Calculated properties

an isolated pair of neutral Ti and La atoms, lowest electronic state found, spin-unrestricted by scalar-relativistic r2SCAN -> ⟨S²⟩(R = 0.3 Å) 0.76, ⟨S²⟩(R = 0.35 Å) 0.75, ⟨S²⟩(R = 0.4 Å) 0.86, ⟨S²⟩(R = 0.45 Å) 4.16, ⟨S²⟩(R = 0.5 Å) 0.76, ⟨S²⟩(R = 0.6 Å) 0.75
isolated neutral Si–Bi atom pair, spin-polarized (unrestricted), lowest state found by scalar-relativistic r2SCAN -> ⟨S²⟩(R = 0.25 Å) 3.75, ⟨S²⟩(R = 0.3 Å) 3.75, ⟨S²⟩(R = 0.35 Å) 3.76, ⟨S²⟩(R = 0.4 Å) 3.76, ⟨S²⟩(R = 0.45 Å) 3.75, ⟨S²⟩(R = 0.5 Å) 3.76
an isolated pair of neutral Mn and Y atoms, lowest electronic state found, spin-unrestricted by scalar-relativistic r2SCAN -> ⟨S²⟩(R = 2 Å) 2.96, ⟨S²⟩(R = 2.2 Å) 3.57
isolated neutral He–Nb atom pair, spin-polarized (unrestricted), lowest state found by scalar-relativistic r2SCAN -> ⟨S²⟩(R = 1.3 Å) 8.75, ⟨S²⟩(R = 1.4 Å) 8.75, ⟨S²⟩(R = 1.5 Å) 8.75, ⟨S²⟩(R = 1.6 Å) 8.75, ⟨S²⟩(R = 1.8 Å) 8.75, ⟨S²⟩(R = 2 Å) 8.75
an isolated pair of neutral Cl and Cs atoms, lowest electronic state found, spin-unrestricted by scalar-relativistic r2SCAN -> ⟨S²⟩(R = 1.2 Å) 2.00, ⟨S²⟩(R = 1.3 Å) 2.00, ⟨S²⟩(R = 1.4 Å) 0.00, ⟨S²⟩(R = 1.5 Å) 0.00, ⟨S²⟩(R = 1.6 Å) 0.00, ⟨S²⟩(R = 1.8 Å) 0.00
isolated neutral Ni–Pd atom pair, spin-polarized (unrestricted), lowest state found by scalar-relativistic r2SCAN -> ⟨S²⟩(R = 1.3 Å) 0.00, ⟨S²⟩(R = 1.4 Å) 0.00, ⟨S²⟩(R = 1.5 Å) 2.02, ⟨S²⟩(R = 1.6 Å) 2.01, ⟨S²⟩(R = 1.8 Å) 2.01, ⟨S²⟩(R = 2 Å) 2.01
isolated neutral Sc–In atom pair, spin-polarized (unrestricted), lowest state found by scalar-relativistic r2SCAN -> ⟨S²⟩(R = 0.7 Å) 6.01, ⟨S²⟩(R = 0.8 Å) 6.02, ⟨S²⟩(R = 0.9 Å) 6.02, ⟨S²⟩(R = 1 Å) 6.02, ⟨S²⟩(R = 1.1 Å) 6.02, ⟨S²⟩(R = 1.2 Å) 6.02
isolated neutral N–Hg atom pair, spin-polarized (unrestricted), lowest state found by scalar-relativistic r2SCAN -> ⟨S²⟩(R = 1.1 Å) 0.75, ⟨S²⟩(R = 1.2 Å) 0.76, ⟨S²⟩(R = 1.3 Å) 0.76, ⟨S²⟩(R = 1.4 Å) 0.76, ⟨S²⟩(R = 1.5 Å) 0.76, ⟨S²⟩(R = 1.6 Å) 0.76
isolated neutral Rh–Pd atom pair, spin-polarized (unrestricted), lowest state found by scalar-relativistic r2SCAN -> ⟨S²⟩(R = 0.35 Å) 8.76, ⟨S²⟩(R = 0.4 Å) 3.78, ⟨S²⟩(R = 0.45 Å) 8.89, ⟨S²⟩(R = 0.5 Å) 2.19, ⟨S²⟩(R = 0.6 Å) 1.28, ⟨S²⟩(R = 0.7 Å) 1.79
isolated neutral Mn–Kr atom pair, spin-polarized (unrestricted), lowest state found by scalar-relativistic r2SCAN -> ⟨S²⟩(R = 3.25 Å) 8.78, ⟨S²⟩(R = 3.5 Å) 8.78, ⟨S²⟩(R = 3.75 Å) 8.78
isolated neutral S–Cu atom pair, spin-polarized (unrestricted), lowest state found by scalar-relativistic r2SCAN -> ⟨S²⟩(R = 1.1 Å) 0.75, ⟨S²⟩(R = 1.2 Å) 0.76, ⟨S²⟩(R = 1.3 Å) 0.76, ⟨S²⟩(R = 1.4 Å) 0.76, ⟨S²⟩(R = 1.5 Å) 0.76, ⟨S²⟩(R = 1.6 Å) 0.76
isolated neutral Li–Zr atom pair, spin-polarized (unrestricted), lowest state found by scalar-relativistic r2SCAN -> ⟨S²⟩(R = 1.4 Å) 1.17, ⟨S²⟩(R = 1.5 Å) 1.20, ⟨S²⟩(R = 1.6 Å) 3.80, ⟨S²⟩(R = 1.8 Å) 8.75, ⟨S²⟩(R = 2 Å) 8.75, ⟨S²⟩(R = 2.2 Å) 3.86